First-principles data

Co2Pd in I4/mmm, (110) slab, 5.6 Å thick layer; MEAM (force field); E_surf: 2.2 J/m2
LiH2N in Fddd; PBEsol (remark: doubtful); lattice parameter c: 10.45 Å